Q: What does r²SCAN+rVV10 give for (001)-oriented polar orthorhombic Hf0.5Zr0.5O2 (space group Pca2_1) between short-circuited (110)-oriented molybdenum electrodes (8 cation planes thick, ordered alloy, bcc Mo strained to fit the film, abrupt single-domain model, polarization counted from cubic fluorite, with 1/2 N added for each outermost cation at its top interface, polarized away from the top interface, at the interface that the polarization points away from) (remark: not checked against measurements)?
A: The density of atomic contacts across the interface between film-side Hf and electrode-side Mo is 11.4 per nm², the d_min(Hf_film–Mo_electrode) is 3.00 angstrom, the average contact length d_avg from hafnium in the film to molybdenum in the electrode is 3.46 angstrom, the density of atomic contacts across the interface between film-side Zr and electrode-side Mo is 10.1 per nm², the d_min(Zr_film–Mo_electrode) is 3.06 angstrom and the average contact length d_avg from zirconium in the film to molybdenum in the electrode is 3.36 angstrom.

Q: What does r²SCAN+rVV10 give for an MFM capacitor at V = 0 (film: Pca21 Hf0.5Zr0.5O2 (001), both electrodes: MoN (0001) with N termination) (8 cation planes thick, ordered alloy, NiAs-type MoN strained to fit the film, abrupt single-domain model, polarization counted from cubic fluorite, at the interface that the polarization points away from) (remark: not checked against measurements; the electrode is strained by up to 8.1%; an electrode reconstructed; the film reconstructed here)?
A: The density of atomic contacts across the interface between film-side Hf and electrode-side Mo is 7.6 per nm², the d_min(Hf_film–Mo_electrode) is 3.80 angstrom and the average contact length d_avg from hafnium in the film to molybdenum in the electrode is 3.83 angstrom.